First-principles data

At the r2SCAN+rVV10 level, the reaction Al(CH3)3(g) → Al(CH3)2* + CH3* (dissociative adsorption; Al(CH3)2 goes to the As atom and CH3 to the Ga atom) at two bonded surface atoms (bare Ga and bare As) on clean (2×2)-reconstructed GaAs(111)A surface (1.66 nm² cell) shows a R(Al-As) in the transition-state geometry, new bond of 2.44 angstrom, a R(C-Ga) in the transition-state geometry, new bond of 2.04 angstrom, a d(Al–C) at the TS (bond cleaved) of 2.67 angstrom and a lower bound on ν‡ (imaginary mode, absolute value) of 86 1/cm.